Crystal; Space group; Theory; Remark; Enthalpy of mixing ΔH_mix from the Pnma end members BaPb2 and CaPb2 [meV per atom]
Ba7CaPb16; Pm; HSE06; -; 0.858
intermetallic BaCa7Pb16; Pm; r2SCAN; doubtful: the cell and its end members may not have kept one structure; 11.98